DFT results

- wurtzite AlN (P63mc), C on N's site next to Ga on Al's site, charge 0, spin 1/2, about C1 symmetry: DD-PBE0 on HSE06 geometries integrated spin density summed over all Al sites 0.14 electrons, integrated spin density summed over all C sites 0.61 electrons, integrated spin density summed over all Ga sites 0.00 electrons, integrated spin density summed over all N sites 0.25 electrons